formula	space group	case	functional	remark	frequency of the lowest Γ-point optical mode (negative values denote imaginary frequencies) [cm⁻¹]
Ni3PtSi8	P4/mmm, #123	-	SevenNet-l3i5 (machine-learned potential)	-	53.10
GaBiO3	R-3c, #167	with the lattice vectors of InGaO3	SevenNet-0 (machine-learned potential)	-	-157.1
CuPt-ordered In0.5Ga0.5As	R3m, #160	ε_biax = -1% in the (0001) plane	GGA-PBEsol	-	45.93
BiSbSeTe2	P2_1/m, #11	ε_biax = +1.6% in the (010) plane	SevenNet-0+D3(BJ) (machine-learned potential)	-	29.69
NaAgSe	P4/nmm	+1.5% biaxial strain in the (001) plane, other dimensions held	GGA-PBE	doubtful: the pseudopotential, basis or grid may have caused an error	53.04
2H graphite (C)	-	ε_biax = -1% in the (0001) plane	GFN1-xTB (tight binding)	-	21.15
WC-type MoN	P-6m2	+2.4% biaxial strain in the (0001) plane	r2SCAN meta-GGA	-	454.2
sulvanite NbCu3S4	-	+2% strain applied along the [001] axis	AM05+U	-	91.26
LiSbS2	R-3m, #166	-	PBE+D3	-	32.73
SnFe2BaO6	R32, #155	-	PET-OMat-S (machine-learned potential)	-	-194.5
TiAs	Fm-3m, #225	ε_biax = -3% in the (001) plane	GGA-PBE	-	238.9
ordered Sn0.5Ge0.5O2	F-43m, #216	-	MACE-MPA-0 (machine-learned potential)	-	-148.9
In5YN6	P-3m1, #164	-	PET-OMat-S+D3(BJ) (machine-learned potential)	-	60.44
ordered Sn0.25Si0.75O2	Immm, #71	-	GGA-PBE	-	-137.4
ZrBaO2Se	P4/mmm, #123	at 2.5 GPa	PET-MAD-S 1.6 (machine-learned potential)	-	-108.8
W3Mo2N5	P-6m2	-	PET-MAD-S 1.6 (machine-learned potential)	-	49.10